Computed values

Calculations on ordered Sn0.5Si0.5C in #186 (P3m1 order with 50% unlike pairs) with PET-OMAD-S+D3(BJ) (machine-learned potential) yield an energy per atom referenced to the P3m1-ordered phase with 25% unlike pairs of -4.310 meV per atom. With DFT (LDA), we obtain for ordered InTe0.25Se0.25S0.5 in #156 (P3m1 order with 0% unlike pairs) (remark: doubtful: it includes the strain energy of another functional's geometry) an energy per atom referenced to the P3m1-ordered phase with 25% unlike pairs of -1.424 meV per atom. Calculations on ordered Hg0.5Zn0.5Se in #156 (P3m1 order with 38% unlike pairs) with DFT-PBEsol yield an energy per atom referenced to the P3m1-ordered phase with 25% unlike pairs of 0.402 meV per atom. With DFT-PBEsol, we obtain for ordered Ge0.5Si0.5C in #186 an energy per atom referenced to the P3m1-ordered phase with 25% unlike pairs of -6.708 meV per atom. Calculations on ordered InTe0.5Se0.25S0.25 in #156 (P3m1 order with 0% unlike pairs) with MACE-MPA-0+D3(BJ) (machine-learned potential) yield an energy per atom referenced to the P3m1-ordered phase with 25% unlike pairs of 2.996 meV per atom. With PBE+D3(BJ), we obtain for In4TeSe2S in P3m1 (P3m1 order with 12% unlike pairs) an energy per atom referenced to the P3m1-ordered phase with 25% unlike pairs of 0.341 meV per atom. With DFT-PBE, we obtain for NbSiC2 in P3m1 (P3m1 order with 38% unlike pairs) (remark: doubtful: it includes the strain energy of another functional's geometry) an energy per atom referenced to the P3m1-ordered phase with 25% unlike pairs of 64.79 meV per atom. Calculations on Zn2STe in P3m1 (P3m1 order with 38% unlike pairs) with Stillinger-Weber (force field) yield an energy per atom referenced to the P3m1-ordered phase with 25% unlike pairs of 2.285 meV per atom. With DFT-PBEsol, we obtain for Ga2NP in P3m1 (P3m1 order with 38% unlike pairs) (remark: doubtful: it includes the strain energy of another functional's geometry) an energy per atom referenced to the P3m1-ordered phase with 25% unlike pairs of 9.861 meV per atom. Calculations on ordered Ga0.375Al0.625As in #156 (P3m1 order with 12% unlike pairs) with DFT-PBE yield an energy per atom referenced to the P3m1-ordered phase with 25% unlike pairs of -0.598 meV per atom. Calculations on ordered Ga0.625Al0.375As in #156 (P3m1 order with 38% unlike pairs) with DFT (LDA) (remark: doubtful: it includes the strain energy of another functional's geometry) yield an energy per atom referenced to the P3m1-ordered phase with 25% unlike pairs of 0.588 meV per atom. With DFT-PBEsol, we obtain for ordered Cd0.5Zn0.5S in #156 (P3m1 order with 38% unlike pairs) (remark: doubtful: it includes the strain energy of another functional's geometry) an energy per atom referenced to the P3m1-ordered phase with 25% unlike pairs of -0.173 meV per atom. Calculations on HfTaCN in #31 with DFT-PBE (remark: doubtful: it includes the strain energy of another functional's geometry) yield an energy per atom referenced to the P3m1-ordered phase with 25% unlike pairs of -7.580 meV per atom. Calculations on ordered InP0.5As0.5 in #156 (P3m1 order with 50% unlike pairs) with GFN1-xTB (tight binding) yield an energy per atom referenced to the P3m1-ordered phase with 25% unlike pairs of -4.868 meV per atom.